Simulation summary

DFT (r2SCAN) predicts that O-vacancy defect near the interface between GeO2 and Ge(110) (0.3 Å deep in the a-GeO2 layer measured from interface 1, bonded to 2 Ge) (remark: one site in one model; one charge is only metastable; a charge may be bound only by the small cell; the same calculation in HSE06 missed its lab check) has a (0/-2) charge transition level above the Ge VBM of 0.76 eV.